Calculated properties

r2SCAN+rVV10 run on amorphous SiO₂ surface with 4.1 OH groups per nm², band of the symmetric C-H stretch of CH3 bonded to Si (2 modes per cell) at the reacting site after the step O-H* + SiMe3(NMe2) → O-SiMe2(NMe2)* + CH4, lateral cell size 1.5 nm² (remark: one small patch, and a learned potential made the glass; the product may have lower forms) finished: average bond length for the stretching mode = 1.094 angstrom
HSE06 on r2SCAN geometries run on 4H-SiC (P63mc) with Ga on 2.08% of the Si sites (1.0×10²¹ cm⁻³), periodic array of neutral dopants, site beside 4 C (hexagonal), at the undoped r2SCAN lattice, site symmetry 3m, no spin-orbit coupling (remark: not checked against measurements; another form is close in energy, and other methods may prefer it) finished: free-hole count per dopant = 1
rev-vdW-DF2//r2SCAN+rVV10 run on AlMe2(OiPr) adsorbed on AlN(0001), with NH2 on three in four of the top Al atoms and NH3 on the rest, molecular adsorption, coverage 1.00 nm⁻² (remark: not checked against measurements; the slab has an unscreened polarization field; counts from the monomer, though the vapour can be largely dimers) finished: ΔE_ads (negative means binding) = -1.30 eV
PBE0-D3(BJ)//ωB97X-D3(BJ) run on gas-phase ion-pair formation e⁻ + MoO2(Me-amd) → MoO2⁻ + Me-amd⁺ (rearranged) + e⁻, Me-amd: N,N'-dimethylacetamidinato (remark: not checked against measurements) finished: thermodynamic threshold (T = 0 K) = 11.16 eV
PBEsol on rescaled r2SCAN geometries run on Al (space group Fm3̄m, No. 225), F_Al–N_i pair (with F off-center), 108-site cell, pair separation 3.16 Å, no common host neighbours, F with 3 and N with 3 Al neighbours (remark: not checked against measurements; takes r2SCAN's k-mesh correction, which is too large for this functional; may include binding to the vacancy beside F; the interaction reaches far, so further shells and periodic images may matter) finished: Eb (positive if bound) = -0.573 eV
DFT (PBEsol) run on CoAl (space group Pm3̄m, No. 221), freestanding 1.2-nm-thick (110)-oriented thin film, 6 layers of atoms, upper face decorated with ordered fluorine adatoms at an areal density of 8.9 nm⁻² finished: adsorbate height h_F measured from the film's topmost atom = 1.21 angstrom, shortest F–Al adsorbate–substrate distance = 1.98 angstrom, shortest F–Co adsorbate–substrate distance = 2.09 angstrom
r2SCAN meta-GGA run on amorphous 1:3:2 indium-gallium-zinc oxide, Ga atom (bonded to 4 O; 2.42 Å from the defect) at an O vacancy holding two H (charge 0; as two H on metals; the missing O was bonded to 2 In and 1 Ga; nearest metals In at 1.8 Å, Ga at 1.8 Å, In at 2.3 Å, Ga at 3.1 Å and Ga at 3.2 Å) (remark: not checked against measurements; a learned potential made the glass; with the core hole its sign may differ) finished: Ga 1s binding energy shift in the initial-state approximation, relative to the Ga mean in the pristine film = 0.13 eV, initial-state Ga 1s core-level shift (CLS) from the same atom's binding energy in the pristine structure = 0.15 eV
LAK run on N vacancy in a stack of monoclinic HfO2(010) between TiN(001) electrodes with 7.5 more O per nm², at interface 1 in the electrode's terminating plane, bound to 5 Ti, defect density 9.4×10¹³ per cm² (remark: one site in one model; the defect moves or rebonds away from this site; includes a wider rearrangement of the stack; not checked against measurements) finished: E_f(EF,electrode) relative to molecular N₂ = -0.10 eV
B2GP-PLYP-D3(BJ)//ωB97X-D3(BJ) run on the gas-phase dissociative ionization e⁻ + Ir(hfac)(CO)2 → Ir(hfac)(CO)⁺ + CO + 2 e⁻, hfac: hexafluoroacetylacetonato (remark: not checked against measurements) finished: thermodynamic threshold (T = 0 K) = 11.73 eV
rev-vdW-DF2 run on bilayer of MoSSe (Se-Mo-S from the bottom) on MoSSe (S-Mo-Se from the bottom) in AbA CbC stacking, registry given bottom first, anions in caps (remark: not checked against measurements) finished: vacuum-aligned VBM (upper-side vacuum) = -6.111 eV, energy of the conduction band bottom with the top-side vacuum level set to zero = -4.760 eV
DFT-LDA run on monoclinic (P21/c) ZrO2 with Ge on 12.5% of the cation sites, with the dopants clustered on neighbouring sites, stress-free, Zr28Ge4O64 cell (remark: not checked against measurements; the monoclinic phase is strongly distorted) finished: minimum pseudocubic lattice parameter = 5.050 angstrom, intermediate pseudocubic lattice parameter = 5.064 angstrom, longest pseudocubic axis = 5.299 angstrom
PBEsol on rescaled r2SCAN geometries run on Mo (space group Im3̄m, No. 229), freestanding 1.37-nm-thick (111)-oriented thin film, 15 atomic layers thick, [101̄] transport direction, T = 300 K (remark: not checked against measurements) finished: ballistic conductance divided by width (Gb/W) = 9.24 G₀/nm, ballistic conductance per unit area = 0.528 ×10¹⁵ S/m², ballistic conductance per unit area relative to bulk = 0.428, electrical conductivity normalized to the bulk value for the same constant relaxation time = 0.144
HSE06 on r2SCAN geometries run on amorphous 1:1:4 indium-gallium-zinc oxide, O atom (bonded to 2 In and 2 Zn; 3.52 Å from the defect) at interstitial H (charge -1; as a hydroxyl; nearest metals Zn at 2.2 Å, Zn at 2.7 Å, In at 2.7 Å, Zn at 2.7 Å and Zn at 2.8 Å) (remark: such values missed their lab check; a learned potential made the glass; it may ionize in a larger cell; metals trap two of the electrons, and in HSE06 such forms are almost never as stable as charge +1) finished: nuclear quadrupole coupling constant C_Q of ¹⁷O = -3.25 MHz
HSE06-D3(BJ) on r2SCAN+rVV10 geometries run on a 4-layer stack of H-MoTe2 in AbA CaC AbA BaB stacking, sites lettered from the bottom, anions in capitals (remark: not checked against measurements) finished: out-of-plane potential difference (top minus bottom, in vacuum) = -1.1 mV, out-of-plane 2D polarisation (positive upwards) = -0.010 pC/m
harmonic transition-state theory on r2SCAN+rVV10//rev-vdW-DF2 run on the reaction SiClF2* → SiF2* + Cl* on Co/Si-terminated CoSi(100) (remark: the same calculation in rev-vdW-DF2 missed its lab check on barriers; the slab's lower magnetic state isn't used) finished: log10(kf/s⁻¹) at 200 °C = 11.7, log10(kf/s⁻¹) at 300 °C = 12.0, log10(kf/s⁻¹) at 400 °C = 12.1, log10 of the reverse rate coefficient in s⁻¹ per surface site at 300 °C, for unit coverages of the reacting species = 12.8
PBEsol + Boltzmann transport run on Ni2In3 (space group P-3m1) (remark: the same calculation in r2SCAN missed its lab check) finished: phonon-limited electrical resistivity along a at 295 K = 6.39 micro-ohm cm, phonon-limited electrical resistivity along c at 295 K = 9.33 micro-ohm cm, direction-averaged phonon-limited resistivity at 295 K = 7.14 micro-ohm cm
scalar-relativistic Hartree-Fock run on neutral O atom interacting with a neutral Cs atom in vacuum, lowest-lying state found, measured from the free-atom dissociation limit (remark: not checked against measurements) finished: E_int at R = 1.8 Å = 1.092 eV, E_int at R = 2 Å = -0.375 eV
PBE0-D3(BJ)/SMD//B3LYP-D4 run on aqueous cleavage of the Si-O bond of Si(CH=CH2)(OH)2-OSiH3 (a cluster model of a low-k film or a silane's monolayer) by OH⁻, extra explicit waters: 3, etchant: 1 M, mechanism: associative (remark: this method missed its lab check; the change with temperature is unreliable) finished: log10 k (Eyring, per bond, k in s⁻¹, 80 °C, 1 M etchant) = 3.7
HSE06 hybrid DFT run on near-interfacial V_O in an amorphous Al₂O₃/In₃GaZn₂O₈ bilayer, both layers amorphous, 4.2 Å deep in a-Al₂O₃ from interface 1, bonded to 3 Al, for EF at the valence band edge of a-In₃GaZn₂O₈ and O₂ molecules as the reservoir (remark: one site in one model; not checked against measurements) finished: formation energy of the defect with charge q = +1 = 3.00 eV, formation energy of the defect with charge q = 0 = 6.68 eV
scalar-relativistic r2SCAN run on neutral Si atom interacting with a neutral Rh atom in vacuum, lowest-energy spin-unrestricted solution found finished: ⟨S^2⟩ at 1.8 Å separation = 0.76, ⟨S^2⟩ at 2 Å separation = 0.76
r2SCAN meta-GGA run on InGaZnO₄ (space group P2/m, No. 10), complex of a substitutional Si impurity at the Ga site and an O self-interstitial (Si_Ga–Oᵢ), Ga and Zn ordered in rows, charge -1, on the O site with 2 Ga at 1.89 to 1.90 Å and 2 Zn at 1.99 to 2.34 Å, atom: O with 1 Si at 1.70 Å, 1 Ga at 1.84 Å and 1 Zn at 2.03 Å, part of the defect finished: QTAIM atomic charge of O in the ground state = -1.44 e
HSE06 hybrid DFT run on bixbyite In₂O₃ (space group Ia3̄, No. 206), substitutional Zn impurity at the In site (ZnIn), charge 0, spin 1/2, on the In site with 6 O at a mean 2.19 Å, about C2 symmetry, nucleus: O with 1 Zn at 2.10 Å and 3 In at 2.22 to 2.42 Å, with the most spin, mean of 2 alike (remark: a lower, rearranged state exists) finished: isotropic hyperfine parameter a for ¹⁷O = -51.6 MHz, A_dip(¹⁷O) (A∥ = A_iso + 2A_dip) = -70.0 MHz, electric quadrupole interaction constant eQV_zz/h of O-17 = -7.76 MHz, asymmetry parameter of the electric-field-gradient (EFG) tensor = 0.15, net unpaired spin inside the atomic Voronoi polyhedron = 0.445 electrons, PAW-sphere s spin population of the atom = 0.010 electrons
r2SCAN+rVV10 run on one Ru atom on a free-standing 1H-MoS₂ sheet with an O impurity on one S site of the upper surface (remark: this method missed its lab check) finished: depth of the deepest binding site below the free-atom energy (positive if bound) = 2.87 eV, transition-state energy relative to the isolated atom, for passage through the sheet = 0.31 eV, energy at the most stable site relative to bulk Ru = 3.80 eV, formation energy of the pass-through transition state, referenced to bulk Ru = 6.98 eV, energy at the global minimum site vs. adatom on the pristine sheet = -0.02 eV, energy relative to an adatom on the pristine sheet at the transition state for passing through = 3.16 eV
r2SCAN-D4//ωB97X-D3(BJ) run on gas-phase dissociative ionization e⁻ + InMe2(CF3) → InMe(CF3)⁺ + CH3 + 2 e⁻ (remark: not checked against measurements) finished: thermodynamic threshold (T = 0 K) = 9.21 eV
r2SCAN+rVV10 run on free-standing porous h-BN monolayer (one six-atom ring missing, 6 edge atoms capped with one H each) interacting with a single NH₃ molecule (remark: the gas bonds to the opening on its way, and may stay there; the molecule can also react with the sheet) finished: zero-point energy correction at the permeation transition state relative to the free gas = 0.097 eV
rev-vdW-DF2//r2SCAN+rVV10 run on Br2 adsorbed on amorphous Al2O3 with 7.2 OH per nm², coverage 0.90 per nm², intact (remark: not checked against measurements; one small patch, and a learned potential made the glass; the surface is metastable, as it has a lower form; a bond of the surface opens) finished: ΔE_ads (negative means binding) = -0.90 eV
transition-state theory on optB88-vdW//r2SCAN+rVV10 run on TiN(111) covered by a complete O layer continuing the N sublattice, with H on one third of the O atoms, MoCl5 adsorbed on a full inhibitor layer of trimethoxy(propyl)silane (bound by Si(nPr)(OMe)3 + H* → SiC5H13O2* + CH4O; 1.8 per nm²), less one molecule per cell,, 1.62 nm² supercell, gas pressure 10 Pa (remark: not checked against measurements; each molecule is taken to wait as the bound ion; the adsorbed precursor is ionized, so this holds only at about one per cell; with estimated vibrations) finished: log₁₀ of the equilibrium fractional surface coverage of the undissociated molecule at 400 °C, reactions excluded = 0.0
rev-vdW-DF2//r2SCAN+rVV10 run on amorphous Si₃N₄ functionalized with fluorine at 4.3 atoms/nm² and NH at 4.3 groups/nm², reaction F* + HfCl4 → Cl* + HfFCl3, lateral cell area: 1.16 nm² (remark: not checked against measurements; its edge-sharing tetrahedra may be unusually reactive; one patch of a glass that a learned potential made; the slab has a lower form) finished: final-state energy with products adsorbed, relative to reactants at infinite separation = -0.48 eV, energy of the separated products relative to the separated reactants = 0.28 eV, desorption energy of the gaseous by-product = 0.76 eV
optB88-vdW//rev-vdW-DF2 run on the reaction Ni(CH2CHCH2)(Cp)* + H* → Ni(CH2CHCH2)* + CpH* on Ni(111) (remark: the same calculation in rev-vdW-DF2 missed its lab check; the path may rise further; a lower path, on which other bonds change too, may exist; only an estimate, as no saddle converged) finished: ETS − EIS, with the reactants adsorbed separately as the initial state = 0.49 eV
LAK on r2SCAN geometries run on amorphous oxide of Ga and Zn in the atomic ratio 5:1, O atom (bonded to 2 Ga and 1 Zn; 2.87 Å from the defect) at an O vacancy holding one H (charge +1; as H on metal; the missing O was bonded to 3 Ga; nearest metals Ga at 2.0 Å, Ga at 2.4 Å, Ga at 2.5 Å, Ga at 3.1 Å and Zn at 3.5 Å) (remark: such values missed their lab check; a learned potential made the glass) finished: nuclear quadrupole coupling constant C_Q of ¹⁷O = 5.14 MHz
r2SCAN + spin-orbit coupling run on CoAs2 (space group Pnnm), r2SCAN structure, axes c < a < b finished: areal ballistic conductance for transport normal to the (111) plane = 0.414 ×10¹⁵ S/m²
r2SCAN+rVV10 run on unsupported (110) nanosheet of 2 cation layers taken from the Pbcn polymorph of TiO₂ (isostructural with α-PbO₂), indices defined for lattice constants 4.5, 5.5, 4.9 Å, nothing adsorbed (remark: not checked against measurements) finished: ECN of cation layer 1 from each surface, averaged over the two sides = 5.0